Calculated properties

Task: estimate the r2SCAN+rVV10 result for the reaction Al* + 3 F* + 3 Hacac(g) → Al vacancy + Al(acac)3(g) + 3 HF(g) at a top Al atom (originally bonded to 6 F) on alpha-AlF₃ (011̄2), 6-fold coordinated site (surface unit cell of 1.92 nm²) (remark: this method missed its lab check on which materials etch).
Answer: overall reaction energy, normalized per atom removed 4.54 eV

Task: estimate the r2SCAN+rVV10 result for the etch reaction SnF4(s) + 4 HCOOH(g) → Sn(HCOO)4(g) + 4 HF(g) of bulk SnF₄ crystal (I4/mmm).
Answer: overall reaction energy, normalized per atom removed 1.57 eV

Task: estimate the ωB97M-V//r2SCAN+rVV10 result for the reaction Zr* + 4 F* + 2 Hhfac(g) → Zr vacancy + ZrF2(hfac)2(g) + 2 HF(g) at a top Zr atom (originally bonded to 6 F; already out on the surface, 6.4 Å from its lattice site) on fluorinated monoclinic ZrO2(-111), with 18.0 F per nm² (in a rebuilt form of the surface, 1.33 nm² cell) (remark: r2SCAN+rVV10 missed its lab check on which materials etch; the last uptake includes an O atom's return to its site; the surface has many rebuilt forms, and lower ones may exist; the surface is metastable, as it has a lower form).
Answer: overall reaction energy, normalized per atom removed 2.02 eV

Task: estimate the HSE06-D3(BJ)//r2SCAN+rVV10 result for the reaction Zr* + 4 F* + 2 PMe3(g) → Zr vacancy + ZrF4(PMe3)2(g) at a top Zr atom (originally bonded to 6 F) on glassy ZrF₄ (surface unit cell of 1.39 nm²) (remark: not checked against measurements; one site of one small amorphous model).
Answer: overall reaction energy, normalized per atom removed 1.10 eV

Q: What does RPBE//r2SCAN+rVV10 give for the etch reaction LaCl3(s) + 2 Hdmae(g) → LaCl(dmae)2(g) + 2 HCl(g) (dmae = 2-dimethylaminoethoxide) of bulk LaCl₃ crystal (P63/m) (remark: only r2SCAN+rVV10 has a lab check's verdict)?
A: The overall reaction energy, normalized per atom removed is 1.93 eV.

Q: What does r2SCAN+rVV10 give for the reaction In* + 3 F* + THF(g) → In vacancy + InF3(THF)(g) at a top In atom (originally bonded to 3 O and 3 F) on fluorinated In₂O₃(111) surface of the bixbyite phase at a F coverage of 3.4 nm⁻² (surface unit cell of 1.78 nm²) (remark: not checked against measurements)?
A: The overall reaction energy, normalized per atom removed is 5.24 eV.

Task: estimate the RPBE//r2SCAN+rVV10 result for the reaction In* + 3 F* + 3 iPrOH(g) → In vacancy + In(OiPr)3(g) + 3 HF(g) at a top In atom (originally bonded to 6 F) on (011̄2) surface of InF₃ (surface unit cell of 1.17 nm²) (remark: r2SCAN+rVV10 missed its lab check on which materials etch).
Answer: overall reaction energy, normalized per atom removed 4.52 eV

Q: What does HSE06-D3(BJ)//r2SCAN+rVV10 give for the reaction La* + 3 F* + 2 CF3COOH(g) → La vacancy + LaF(CF3COO)2(g) + 2 HF(g) at a top La atom (originally bonded to 9 F) on (0001) surface of LaF₃ (surface unit cell of 1.33 nm²) (remark: r2SCAN+rVV10 missed its lab check on which materials etch)?
A: The overall reaction energy, normalized per atom removed is 5.43 eV.

Task: estimate the HSE06-D3(BJ)//r2SCAN+rVV10 result for the reaction Sr* + 2 F* + 2 SiI4(g) → Sr vacancy + SrI2(g) + 2 SiFI3(g) at a top Sr atom (originally bonded to 7 F) on (111) surface of SrF₂ (surface unit cell of 1.29 nm²) (remark: r2SCAN+rVV10 missed its lab check on which materials etch).
Answer: overall reaction energy, normalized per atom removed 4.92 eV

Q: What does r2SCAN+rVV10 give for the etch reaction 1/2 Al2O3(s) + 3 HCl(g) + 2 PEt3(g) → AlCl3(PEt3)2(g) + 1.5 H2O(g) of bulk Al₂O₃ crystal (R-3c)?
A: The overall reaction energy, normalized per atom removed is -0.98 eV.

Task: estimate the HSE06-D3(BJ)//r2SCAN+rVV10 result for the reaction Hf* + 4 F* + 2 Ga(NMe2)3(g) → Hf vacancy + HfF2(NMe2)2(g) + 2 GaF(NMe2)2(g) at a top Hf atom (originally bonded to 6 F) on glassy HfOF₂ (surface unit cell of 1.39 nm²) (remark: r2SCAN+rVV10 missed its lab check on which materials etch; one site of one small amorphous model).
Answer: overall reaction energy, normalized per atom removed 3.32 eV

Q: What does ωB97M-V//r2SCAN+rVV10 give for the etch reaction 1/2 Cr2O3(s) + 3 HCOOH(g) → Cr(HCOO)3(g) + 1.5 H2O(g) of bulk Cr₂O₃ crystal (R-3c) (remark: only r2SCAN+rVV10 has a lab check's verdict; the last uptake includes an O atom's return to its site)?
A: The overall reaction energy, normalized per atom removed is 0.85 eV.

Q: What does rev-vdW-DF2//r2SCAN+rVV10 give for the reaction Cu* + Cl* + 2 NMe3(g) → Cu vacancy + CuCl(NMe3)2(g) at a top Cu atom (originally bonded to 3 Cl) on (110) surface of CuCl (surface unit cell of 1.60 nm²) (remark: not checked against measurements; the whole slab distorted, so it may not be the real surface)?
A: The overall reaction energy, normalized per atom removed is 0.37 eV.

Q: What does RPBE//r2SCAN+rVV10 give for the reaction Fe* + 2 HCl(g) + 2 N2H4(g) → FeCl2(N2H4)2(g) + H2(g) at the added Fe atom (originally bonded to 4 Fe) on Fe(110) with one atom added on the surface (surface unit cell of 1.44 nm²) (remark: not checked against measurements)?
A: The overall reaction energy, normalized per atom removed is -1.79 eV.

Q: What does ωB97M-V//r2SCAN+rVV10 give for the etch reaction AgCl(s) + C2H6(g) → Ag(C2H5)(g) + HCl(g) of bulk AgCl crystal (Fm-3m) (remark: only r2SCAN+rVV10 has a lab check's verdict)?
A: The overall reaction energy, normalized per atom removed is 4.10 eV.

Q: What does rev-vdW-DF2//r2SCAN+rVV10 give for the reaction Zn* + 2 F* + Hacac(g) → Zn vacancy + ZnF(acac)(g) + HF(g) at a top Zn atom (originally bonded to 5 F) on ZnF2(101) (1.32 nm² cell) (remark: r2SCAN+rVV10 missed its lab check on which materials etch)?
A: The overall reaction energy, normalized per atom removed is 2.61 eV.

Task: estimate the r2SCAN+rVV10 result for the reaction Ti* + 4 F* + 3 H2(g) → Ti vacancy + TiH3F(g) + 3 HF(g) at a top Ti atom (originally bonded to 4 O and 2 F) on fluorinated anatase TiO₂(101), with 10.3 F per nm² (surface unit cell of 1.16 nm²) (remark: this method missed its lab check on which materials etch).
Answer: overall reaction energy, normalized per atom removed 10.37 eV

Q: What does ωB97M-V//r2SCAN+rVV10 give for the reaction Hf* + 4 F* + 2 CH3OH(g) → HfF2(OCH3)2(g) + 2 HF(g) at the added Hf atom (originally bonded to 6 F) on HfF₄(100) with one added HfF₄ unit (surface unit cell of 1.52 nm²) (remark: r2SCAN+rVV10 missed its lab check on which materials etch)?
A: The overall reaction energy, normalized per atom removed is 2.91 eV.

Task: estimate the RPBE//r2SCAN+rVV10 result for the reaction Y* + 3 F* + Al(CH3)3(g) → YF2(CH3)(g) + AlF(CH3)2(g) at the added Y atom (originally bonded to 6 F) on YF₃(010) with one added YF₃ unit (surface unit cell of 1.66 nm²) (remark: r2SCAN+rVV10 missed its lab check on which materials etch).
Answer: overall reaction energy, normalized per atom removed 2.50 eV

Q: What does ωB97M-V//r2SCAN+rVV10 give for the reaction Mg* + 2 F* + THF(g) → Mg vacancy + MgF2(THF)(g) at a top Mg atom (originally bonded to 5 F) on (110) surface of MgF₂ (surface unit cell of 1.58 nm²) (remark: not checked against measurements)?
A: The overall reaction energy, normalized per atom removed is 4.66 eV.

Task: estimate the HSE06-D3(BJ)//r2SCAN+rVV10 result for the reaction Pd* + 2 Cl* + 2 CF3COOH(g) → Pd vacancy + Pd(CF3COO)2(g) + 2 HCl(g) at a top Pd atom (originally bonded to 4 Cl) on (110) facet of α-PdCl₂ (surface unit cell of 1.55 nm²) (remark: r2SCAN+rVV10 missed its lab check on which materials etch).
Answer: overall reaction energy, normalized per atom removed 5.43 eV

Q: What does ωB97M-V//r2SCAN+rVV10 give for the etch reaction MnCl2(s) + 2 NMe3(g) → MnCl2(NMe3)2(g) of bulk MnCl2 (R-3m) (remark: only r2SCAN+rVV10 has a lab check's verdict)?
A: The overall reaction energy, normalized per atom removed is 0.05 eV.

Task: estimate the RPBE//r2SCAN+rVV10 result for the etch reaction MgCl2(s) + dmpe(g) → MgCl2(dmpe)(g) (dmpe = 1,2-bis(dimethylphosphino)ethane) of bulk MgCl₂ crystal (R-3m) (remark: only r2SCAN+rVV10 has a lab check's verdict).
Answer: overall reaction energy, normalized per atom removed 0.15 eV

Q: What does rev-vdW-DF2//r2SCAN+rVV10 give for the reaction Mg* + 2 HCl(g) + THF(g) → Mg vacancy holding 2 H + MgCl2(THF)(g) at a top Mg atom (originally bonded to 5 O) on bare MgO(100) (1.41 nm² cell) (remark: not checked against measurements)?
A: The overall reaction energy, normalized per atom removed is -0.19 eV.

Q: What does rev-vdW-DF2//r2SCAN+rVV10 give for the etch reaction GeO2(s) + 4 HCOOH(g) → Ge(HCOO)4(g) + 2 H2O(g) of bulk GeO₂ crystal (P42/mnm) (remark: only r2SCAN+rVV10 has a lab check's verdict)?
A: The overall reaction energy, normalized per atom removed is 0.83 eV.

Q: What does rev-vdW-DF2//r2SCAN+rVV10 give for the etch reaction BaF2(s) + 2 CH4(g) → Ba(CH3)2(g) + 2 HF(g) of bulk BaF₂ crystal (Fm-3m) (remark: only r2SCAN+rVV10 has a lab check's verdict)?
A: The overall reaction energy, normalized per atom removed is 9.38 eV.

Q: What does rev-vdW-DF2//r2SCAN+rVV10 give for the reaction Sc* + 3 F* + 2 CH3CN(g) → Sc vacancy + ScF3(CH3CN)2(g) at a top Sc atom (originally bonded to 5 F) on ScF₃(100), fivefold site (surface unit cell of 1.62 nm²) (remark: not checked against measurements; includes a rearrangement of the surface; the vacancy's form may be peculiar to r2SCAN+rVV10)?
A: The overall reaction energy, normalized per atom removed is 3.23 eV.

Q: What does ωB97M-V//r2SCAN+rVV10 give for the reaction La* + 3 CH3COOH(g) → La vacancy holding 3 H + La(CH3COO)3(g) at a top La atom (originally bonded to 6 O) on pristine hexagonal La₂O₃(0001) (surface unit cell of 1.20 nm²) (remark: r2SCAN+rVV10 missed its lab check on which materials etch)?
A: The overall reaction energy, normalized per atom removed is -1.44 eV.

Task: estimate the RPBE//r2SCAN+rVV10 result for the reaction Cr* + 3 F* + 2 Hhfac(g) → Cr vacancy + CrF(hfac)2(g) + 2 HF(g) at a top Cr atom (originally bonded to 5 F) on CrF₃(011̄2), fivefold site (surface unit cell of 1.27 nm²) (remark: r2SCAN+rVV10 missed its lab check on which materials etch; includes a rearrangement of the surface).
Answer: overall reaction energy, normalized per atom removed 2.38 eV

Q: What does rev-vdW-DF2//r2SCAN+rVV10 give for the etch reaction HfF4(s) + N2H4(g) → HfF4(N2H4)(g) of bulk HfF₄ crystal (C2/c) (remark: only r2SCAN+rVV10 has a lab check's verdict)?
A: The overall reaction energy, normalized per atom removed is 0.98 eV.

Task: estimate the rev-vdW-DF2//r2SCAN+rVV10 result for the etch reaction Ni(s) + 2 HCl(g) + 2 NH3(g) → NiCl2(NH3)2(g) + H2(g) of bulk Ni (Fm-3m) (remark: only r2SCAN+rVV10 has a lab check's verdict; another spin state is close in energy).
Answer: overall reaction energy, normalized per atom removed -1.18 eV

Task: estimate the ωB97M-V//r2SCAN+rVV10 result for the reaction Cd* + 2 F* + H(Me2amd)(g) → Cd vacancy + CdF(Me2amd)(g) + HF(g) (Me2amd = N,N'-dimethylacetamidinate) at a top Cd atom (originally bonded to 7 F) on (111) surface of CdF₂ (surface unit cell of 1.50 nm²) (remark: r2SCAN+rVV10 missed its lab check on which materials etch).
Answer: overall reaction energy, normalized per atom removed 4.57 eV